Simulation summary

1. amorphous In-Ga-Zn-O (In:Ga:Zn = 1:2:1), O atom (bonded to 2 Ga and 2 Zn at 1.81 to 2.32 Å), defect-free, quenched sample 2: r2SCAN with semicore states (remark: such values missed their lab check; a learned potential made the glass) C_Q(¹⁷O) 4.01 MHz
2. amorphous Ga₂O₃, O atom (bonded to 3 Ga; 3.46 Å from the defect) at interstitial H (charge -1; as a hydroxyl; nearest metals Ga at 2.4 Å, Ga at 2.6 Å, Ga at 2.7 Å, Ga at 2.8 Å and Ga at 2.9 Å): LAK on r2SCAN geometries (remark: such values missed their lab check; a learned potential made the glass; metals trap two of the electrons, and in HSE06 such forms are almost never as stable as charge +1; includes a lasting rearrangement of the glass) C_Q(¹⁷O) 5.86 MHz
3. amorphous InGaZnO₄, O atom (bonded to 3 In and 1 Ga; 2.42 Å from the defect) at interstitial H (charge -1; as H on metal; nearest metals In at 1.7 Å, Ga at 2.4 Å, In at 2.6 Å, In at 3.1 Å and In at 3.2 Å): DFT-r2SCAN (remark: such values missed their lab check; a learned potential made the glass; usually not the lowest form at this charge; the sign means little, as η is near 1) C_Q(¹⁷O) 3.06 MHz, asymmetry parameter of the nuclear quadrupole interaction 0.91
4. amorphous In-Ga-Zn-O (In:Ga:Zn = 3:1:2), O atom (bonded to 3 In at 2.05 to 2.08 Å), defect-free, quenched sample 2: r2SCAN with semicore states (remark: such values missed their lab check; a learned potential made the glass) C_Q(¹⁷O) 4.40 MHz
5. amorphous In-Zn oxide (In:Zn = 1:1), O atom (bonded to 2 In and 1 Zn; to 1 In and 2 Zn without the defect; 2.36 Å from the defect) at interstitial H (charge -1; as H on metal; nearest metals Zn at 1.6 Å, In at 2.1 Å, In at 2.3 Å, Zn at 2.6 Å and Zn at 3.1 Å): HSE06 on r2SCAN geometries (remark: such values missed their lab check; a learned potential made the glass; usually not the lowest form at this charge; includes a lasting rearrangement of the glass) C_Q(¹⁷O) 3.85 MHz
6. In-Zn-O in the amorphous phase (In:Zn at. ratio 2:1), O atom (bonded to 2 In and 2 Zn at 1.98 to 2.19 Å), defect-free, quenched sample 2: r2SCAN with semicore states (remark: such values missed their lab check; a learned potential made the glass) C_Q(¹⁷O) 2.10 MHz
7. amorphous In-Ga-Zn oxide (In:Ga:Zn = 1:3:6), O atom (bonded to 1 Ga and 3 Zn; 2.24 Å from the defect) at an O vacancy holding two H (charge 0; as two H on metals; the missing O was bonded to 1 Ga and 3 Zn; nearest metals Ga at 1.9 Å, Zn at 2.0 Å, Zn at 2.0 Å, Zn at 2.3 Å and Ga at 3.4 Å): DFT-r2SCAN (remark: such values missed their lab check; a learned potential made the glass) C_Q(¹⁷O) 1.87 MHz, asymmetry parameter of the nuclear quadrupole interaction 0.60
8. amorphous In-Ga-Zn-O (In:Ga:Zn = 1:1:4), O atom (bonded to 4 Zn at 1.92 to 2.03 Å), defect-free, quenched sample 2: r2SCAN with semicore states (remark: such values missed their lab check; a learned potential made the glass) C_Q(¹⁷O) 1.86 MHz
9. amorphous In-Ga-Zn-O (In:Ga:Zn = 2:1:3), O atom (bonded to 1 In and 3 Zn at 1.97 to 2.14 Å), defect-free, quenched sample 2: HSE06 on r2SCAN geometries (remark: such values missed their lab check; a learned potential made the glass; the sign means little, as η is near 1) C_Q(¹⁷O) 2.82 MHz
10. Ga-Zn-O in the amorphous phase (Ga:Zn at. ratio 2:1), O atom (bonded to 2 Ga and 2 Zn at 1.86 to 2.49 Å), defect-free, quenched sample 2: HSE06 on r2SCAN geometries (remark: such values missed their lab check; a learned potential made the glass) C_Q(¹⁷O) 5.58 MHz
11. amorphous In-Ga-Zn-O (In:Ga:Zn = 4:1:1), O atom (bonded to 4 In; 3.40 Å from the defect) at interstitial H (charge +1; as a hydroxyl; nearest metals Ga at 2.5 Å, In at 2.5 Å, In at 2.5 Å, Zn at 2.7 Å and In at 3.3 Å): LAK on r2SCAN geometries (remark: such values missed their lab check; a learned potential made the glass; the sign means little, as η is near 1) C_Q(¹⁷O) 2.14 MHz
12. amorphous In-Ga oxide (In:Ga = 1:5), O atom (bonded to 3 Ga; 2.91 Å from the defect) at an O vacancy (charge +2; the missing O was bonded to 3 Ga; nearest metals Ga at 2.1 Å, Ga at 2.6 Å, Ga at 2.7 Å, Ga at 3.1 Å and Ga at 3.4 Å): DFT-r2SCAN (remark: such values missed their lab check; a learned potential made the glass; includes a lasting rearrangement of the glass) C_Q(¹⁷O) 6.74 MHz, asymmetry parameter of the nuclear quadrupole interaction 0.17
13. In-Ga-O in the amorphous phase (In:Ga at. ratio 2:1), O atom (bonded to 2 In and 1 Ga; 2.53 Å from the defect) at an O vacancy holding one H (charge -1; as H on metal; the missing O was bonded to 3 In and 1 Ga; nearest metals In at 1.7 Å, Ga at 2.2 Å, In at 2.2 Å, Ga at 2.5 Å and Ga at 3.5 Å): DFT-r2SCAN (remark: such values missed their lab check; a learned potential made the glass; metals trap two of the electrons, and in HSE06 such forms are almost never as stable as charge +1) C_Q(¹⁷O) 5.65 MHz, asymmetry parameter of the nuclear quadrupole interaction 0.49
14. amorphous In-Ga-Zn-O (In:Ga:Zn = 3:1:1), O atom (bonded to 2 In, 1 Ga and 1 Zn; 2.87 Å from the defect) at an O vacancy (charge 0; the missing O was bonded to 1 In and 2 Ga; nearest metals Ga at 1.6 Å, In at 1.7 Å, Ga at 2.4 Å, Zn at 2.6 Å and In at 3.4 Å): LAK on r2SCAN geometries (remark: such values missed their lab check; a learned potential made the glass) C_Q(¹⁷O) 2.99 MHz
15. amorphous In-Ga-Zn-O (In:Ga:Zn = 2:2:1), O atom (bonded to 1 In and 2 Zn; 2.73 Å from the defect) at interstitial H (charge -1; as a hydroxyl; nearest metals Ga at 2.4 Å, Zn at 2.4 Å, Ga at 2.6 Å, In at 2.8 Å and Zn at 2.9 Å): DFT-r2SCAN (remark: such values missed their lab check; a learned potential made the glass; it may ionize in a larger cell; metals trap two of the electrons, and in HSE06 such forms are almost never as stable as charge +1) C_Q(¹⁷O) 5.14 MHz, asymmetry parameter of the nuclear quadrupole interaction 0.63
16. amorphous In-Ga-Zn-O (In:Ga:Zn = 5:1:3), O atom (neighbours Ga at 1.90 Å (which has 5 O), Zn at 2.16 Å (4 O), In at 2.16 Å (5 O), Zn at 2.17 Å (5 O); 2.49 Å from the defect) at an O vacancy (charge +2; the missing O was bonded to 3 In and 1 Ga; nearest metals In at 2.3 Å, In at 2.3 Å, Ga at 2.5 Å, In at 2.6 Å and In at 3.4 Å): HSE06 on r2SCAN geometries (remark: such values missed their lab check; a learned potential made the glass) C_Q(¹⁷O) 3.94 MHz, asymmetry parameter of the nuclear quadrupole interaction 0.76
17. amorphous In₂O₃, O atom (bonded to 3 In at 2.02 to 2.09 Å), defect-free, quenched sample 3: LAK on r2SCAN geometries (remark: such values missed their lab check; a learned potential made the glass) C_Q(¹⁷O) 4.70 MHz
18. amorphous In-Ga-Zn-O (In:Ga:Zn = 1:3:2), O atom (bonded to 3 In and 1 Zn; 3.79 Å from the defect) at interstitial H (charge -1; as a hydroxyl; nearest metals Ga at 2.4 Å, Zn at 2.5 Å, In at 3.1 Å, Ga at 3.4 Å and Zn at 3.7 Å): LAK on r2SCAN geometries (remark: such values missed their lab check; a learned potential made the glass; it may ionize in a larger cell; metals trap two of the electrons, and in HSE06 such forms are almost never as stable as charge +1) C_Q(¹⁷O) 2.32 MHz
19. amorphous In-Ga-Zn oxide (In:Ga:Zn = 4:2:3), O atom (bonded to 1 In, 1 Ga and 2 Zn; 2.97 Å from the defect) at an O vacancy (charge +2; the missing O was bonded to 3 In; nearest metals In at 2.3 Å, In at 2.4 Å, In at 2.7 Å, Ga at 3.0 Å and Zn at 3.1 Å): DFT-r2SCAN (remark: such values missed their lab check; a learned potential made the glass; includes a lasting rearrangement of the glass) C_Q(¹⁷O) 3.14 MHz, asymmetry parameter of the nuclear quadrupole interaction 0.42
20. Ga-Zn-O in the amorphous phase (Ga:Zn at. ratio 5:1), O atom (bonded to 2 Ga and 1 Zn; 3.87 Å from the defect) at interstitial H (charge -1; as a hydroxyl; nearest metals Ga at 2.3 Å, Zn at 2.8 Å, Ga at 3.0 Å, Ga at 3.1 Å and Ga at 3.1 Å): HSE06 on r2SCAN geometries (remark: such values missed their lab check; a learned potential made the glass; metals trap two of the electrons, and in HSE06 such forms are almost never as stable as charge +1) C_Q(¹⁷O) 6.00 MHz
21. amorphous In-Ga-Zn-O (In:Ga:Zn = 1:1:2), O atom (bonded to 1 Ga and 2 Zn; 3.84 Å from the defect) at an O vacancy (charge 0; the missing O was bonded to 2 In and 2 Zn; nearest metals Zn at 1.7 Å, In at 1.7 Å, In at 2.3 Å, Zn at 3.0 Å and Ga at 3.5 Å): LAK on r2SCAN geometries (remark: such values missed their lab check; a learned potential made the glass; the structure isn't a minimum in HSE06) C_Q(¹⁷O) 4.05 MHz
22. amorphous In-Ga-Zn-O (In:Ga:Zn = 3:2:1), O atom (bonded to 1 In, 2 Ga and 1 Zn; to 1 In and 2 Ga without the defect; 2.99 Å from the defect) at an O vacancy holding one H (charge -1; as H on metal; the missing O was bonded to 2 In and 1 Zn; nearest metals In at 2.0 Å, Zn at 2.3 Å, In at 2.5 Å, Ga at 2.8 Å and Ga at 3.4 Å): LAK on r2SCAN geometries (remark: such values missed their lab check; a learned potential made the glass; it may ionize in a larger cell; metals trap two of the electrons, and in HSE06 such forms are almost never as stable as charge +1) C_Q(¹⁷O) 2.21 MHz
23. amorphous In-Ga-Zn-O (In:Ga:Zn = 2:1:1), O atom (bonded to 3 In and 1 Zn at 1.96 to 2.31 Å), defect-free, quenched sample 6: r2SCAN with semicore states (remark: such values missed their lab check; a learned potential made the glass) C_Q(¹⁷O) 0.87 MHz